We ran r²SCAN+D4 on a neutral In vacancy (site 1 of 3) in In3Ga2Al2As7 in P1 (28-atom cell, from the pure elements) (remark: doubtful) and found that its formation energy is 3.83 eV.

We ran r²SCAN on Be substituting for Al in MnAl in Pm-3m (1 in 16) and found that its substitution energy is 0.59 eV.

We ran PET-OMat-S (machine-learned potential) on Cs$_2$FeH$_6$Na in P-3m1 (remark: without LO-TO splitting) and found that its highest zone-center phonon is 1513 cm-1.

We ran OFR2 on a neutral Ge-on-Sn antisite (site 1 of 2) in Sn2Si6C7Ge in Cm (32-atom cell, from the pure elements) (remark: doubtful: it includes the strain energy of another functional's geometry) and found that its formation energy is -0.98 eV.